First-principles data

## cubic Pb$_2$SrIrO$_6$ (lead strontium iridium oxide) [Fm-3m], at a pressure of 12 GPa
DFT-PBEsol results
cell parameter a: 8.182 Å
ρ$_{calc}$: 9.583 g/cc
nearest-neighbor distance averaged over all atoms: 2.103 Å
minimum distance from Sr to its nearest neighbors: 2.234 Å
distance from Sr to its farthest first-shell neighbor: 2.234 Å
change in cell volume: -7.878 %

## cubic Ce-Ga compound Ce$_3$Ga [Pm-3m], at a pressure of 1.5 GPa
MACE-MPA-0 (machine-learned potential) results
lowest optical-branch frequency at the BZ center (negative for an imaginary mode): 20.62 cm-1

## ScAlO3 [C2/m], +4.5% biaxial strain in the (001) plane, other dimensions held
DFT (LDA) results
direction-averaged hole mass m$_h$ (harmonic mean): 2.345 m_0

## trigonal V$_2$WHfN$_4$ (vanadium tungsten hafnium nitride) [P3m1]
PET-OMat-S (machine-learned potential) results
elastic stiffness constant C$_{44}$: 199.0 GPa
ν$_H$: 0.219
longitudinal wave speed c$_L$ in a polycrystal: 7.358 km s⁻¹
isotropic aggregate V$_S$: 4.413 km s⁻¹
elastic Debye temperature θ$_D$: 677.2 K

## rhombohedral In$_3$AlO$_6$ (indium aluminum oxide) [R3], -1.2% (0001) biaxial strain
DFT-PBEsol results
cell parameter a: 5.269 Å
unit-cell parameter c: 14.22 Å
ρ$_{calc}$: 6.812 g/cc
nearest-neighbor distance averaged over all atoms: 1.984 Å
minimum distance from O to its nearest neighbors: 1.906 Å
distance from O to its farthest first-shell neighbor: 2.268 Å

## ScB12 [Fm-3m]
LAK results
calculated energy gap: 0.0 eV
experiment: ScB12 (phase not stated): band gap = 0 eV (a metal, no gap)

## YGaAl2O6 [Pm]
DFT-PBEsol results
remark: doubtful
direction-averaged hole mass m$_h$ (harmonic mean): 2.092 m_0

## trigonal Ga$_3$InSe$_3$S [P3m1], -2.4% (0001) biaxial strain
SevenNet-l3i5+D3(BJ) (machine-learned potential) results
E$_{strain}$: 10.12 meV per atom
⟨σ$_∥$⟩ (tension positive): -2.830 GPa

## orthorhombic Pb$_4$C$_3$Ge [Amm2]
DFT (r2SCAN) results
cell parameter a: 3.873 Å
unit cell dimension b: 7.984 Å
unit-cell parameter c: 11.35 Å
ρ$_{calc}$: 8.871 g/cc
nearest-neighbor distance averaged over all atoms: 2.367 Å
minimum distance from C to its nearest neighbors: 2.291 Å

## InAl2Sb3 [P3m1], -0.5% uniaxial strain along [0001]
SevenNet-l3i5 (machine-learned potential) results
V/N: 32 Å³ per atom

## VMnZn6 [P4/mmm], -2.4% biaxial strain in the (001) plane
DFT-PBEsol results
remark: doubtful
cell parameter a: 3.682 Å
unit-cell parameter c: 7.552 Å
ρ$_{calc}$: 8.081 g/cc
nearest-neighbor distance averaged over all atoms: 2.603 Å
minimum distance from Mn to its nearest neighbors: 2.603 Å
distance from Mn to its farthest first-shell neighbor: 2.617 Å

## Zn3MoN4 [Pmc21]
DFT (r2SCAN) results
remark: doubtful
CBM effective mass: 0.89 m_0

## orthorhombic BiTaF$_8$ (bismuth tantalum fluoride) [Cmmm]
DFT (r2SCAN) results
calculated energy gap: 3.4 eV

## tetragonal BaPbSn$_2$O$_6$ (barium lead tin oxide) [P4/mmm]
hybrid DFT (HSE06) results
calculated energy gap: 2.9 eV

## tetragonal AgIn$_2$N (silver indium nitride) [P4/mmm]
DFT-PBEsol results
formation enthalpy: 0.7 eV/atom

## hexagonal AlBNAs [P-6m2], [11-20] axis strained uniaxially by -1%
PBE+D3(BJ) results
E$_{strain}$: 1.774 meV per atom
stress along the uniaxial loading direction (positive for tension): -3.635 GPa